formula; symmetry; case; measured; functional; remark; result
BaSi; Cmcm; -; -; optB88-vdW; -; DOS within ~0.2 eV of EF 0.315 states/eV per atom
(111) L12 HfRh3 surface; -; slab thickness = 6.8 Å; -; AM05; -; vacuum work function 4.40 eV
NbGaC2; P-3m1; (11-20) surface, 7.0 Å film; -; PET-MAD-S 1.6 (machine-learned potential); -; surface energy σ 1.91 J/m²
Sc3GaN4; I4/mmm; (100) surface, 4.5 Å film; -; r2SCAN; -; IP 3.85 eV
CrB; Cmcm; (001) surface, 7.2 Å film; CrB (Cmcm): work function 3.02 eV (extrapolated to 0 K from linear high-temperature dependence); PBEsol; -; vacuum work function 4.83 eV
nickel bromide NiBr2; R-3m; isolated sheet, 1-layer-thick film; -; PBE+D3(BJ); -; ΔEf -0.53 eV/atom
δ-NbN; -; -; -; MACE-MPA-0 (machine-learned potential); -; largest normal-mode wavenumber at the simulation cell's Brillouin-zone center 376.1 cm⁻¹
Pt2In3Sn; R3m; -; -; PET-OMAD-S (machine-learned potential); -; single-crystal elastic constant C44 26.53 GPa
lithium gold fluoride Li3Au2F5; Immm; -; -; PBEsol; -; "ρ 8.211 g/cm3; mean nearest-neighbour distance 1.977 Å; lattice parameter a 2.881 Å; length of lattice vector b 3.762 Å; c 19.02 Å; average nearest-neighbor distance around Au (CN = 6) 2.633 Å"
(11-20) Pb3S2Se surface; P-3m1; slab thickness = 6.3 Å; -; LDA; -; surface energy σ 0.70 J/m²
Cd3SeTe2; P3m1; bismuth at the tellurium position (site 3 of 4), on 1 of 12 sublattice sites; -; LDA; doubtful: the moment doesn't fit the electron count, so bands are partly filled on this k-mesh; "cell spin magnetic moment 0.554 μB; largest local magnetic moment (spin contribution) 0.199 μB"
niobium carbide NbC; I4/mmm; molybdenum at the niobium position, -0.8% (001) epitaxial strain, dopant fraction 1/16; -; rev-vdW-DF2; -; DOS within ~0.4 eV of EF 0.361 states/eV per atom
niobium selenide NbSe2; P63/mmc; -; -; PBE; doubtful: it includes the strain energy of another functional's geometry; ΔEf -0.85 eV/atom
Y-Al compound YAl2; Fd-3m; -; -; SCAN; -; DOS within ~0.4 eV of EF 0.471 states/eV per atom
ordered Sn0.25Ge0.5Si0.25O2; Imm2; -; -; r2SCAN; -; "lattice parameter a 6.238 Å; length of lattice vector b 6.356 Å; c 5.835 Å"
lithium silicide Li2Si; R-3m; neutral vacant silicon site, 24-atom supercell, Si-rich conditions; -; r2SCAN; -; energy of formation 1.24 eV
Ru-Cu-Al compound RuCuAl4; R-3m; -; -; r2SCAN; -; DOS within ~0.2 eV of EF 0.361 states/eV per atom
Ni-Zn-Sn compound Ni3Zn2Sn2; C2/m; -; -; LDA; -; ΔEf -0.10 eV/atom
Cd-Be-Au compound CdBe4Au3; R3; zinc at the beryllium position (13-fold site), doped with 25% zinc; -; SCAN; -; DOS within ~0.4 eV of EF 0.192 states/eV per atom
ordered BaZr0.5Ti0.5O3; Pmm2; -; -; PBE; -; atomic volume 14.4 Å³/atom
(11-20) Al2CS surface; R3m; slab thickness = 5.1 Å; -; PET-MAD-S 1.6 (machine-learned potential); -; surface energy σ 1.41 J/m²
(001) B20 CoGe surface; -; slab thickness = 7.0 Å; -; PBE; -; "mean nearest-neighbour distance 2.360 Å; height difference between the highest and lowest nuclei in the film 5.519 Å; minimum nearest-neighbour distance 2.326 Å"
CoTa2O6; P42/mnm; (001) surface, 9.0 Å film; -; PET-OMat-S (machine-learned potential); -; surface energy σ 1.76 J/m²
LuTaO4; Pc; (010) surface, 10.1 Å film; -; LDA; -; IP 7.62 eV
molybdenum tantalum sulfide MoTaS4; P-6m2; neutral antisite tantalum on the molybdenum sublattice, supercell of 24 atoms; -; optB88-vdW; -; DOS within ~0.4 eV of EF 0.457 states/eV per atom
C40 TaSi2; P6422; (0001) surface, 6.6 Å film; -; PBE; -; DOS within ~0.2 eV of EF 0.829 states/eV per atom
Bi2Te3; -; sheet; -; PBE; -; electron affinity χ 4.25 eV
Ti3VSi2C2; P3m1; neutral vacant carbon site (next to 3 Ti and 3 V), supercell of 32 atoms; -; r2SCAN; doubtful: the average over energy may be far from the value at the Fermi level itself, and can even change the other way; DOS within ~0.4 eV of EF 0.502 states/eV per atom
antifluorite K2Te; -; antimony at the tellurium position, on 1 of 8 sublattice sites; -; MACE-MPA-0 (machine-learned potential); -; substitution energy E_sub 2.16 eV
YB4; P4/mbm; (100) surface, 7.0 Å film; -; r2SCAN; doubtful; DOS within ~0.2 eV of EF 0.171 states/eV per atom
MgCd4STe4; Cm; (010) surface, 6.9 Å film; -; LDA; doubtful: it includes the strain energy of another functional's geometry; surface energy σ 0.42 J/m²
magnesium zinc oxide Mg5ZnO6; P31m; -; -; HSE06@PBE; -; calculated bandgap energy 4.56 eV